First-principles data

Crystal & Case & Theory & Shortest nonbonded O···B distance between adsorbate O and surface B [Å] & Largest adsorption-induced change in Si-O bond length [Å] \\
\hline
Si(OEt)4 adsorbed on a free monolayer of h-BN & adsorbed as the whole molecule, 0.74 per square nanometre & r2SCAN+rVV10 & 3.08 & 0.010 \\